DFT results

r2SCANh predicts that NaAlS$_{2}$ (I4/mcm, no. 140) has a theoretical band gap of 4.56 eV.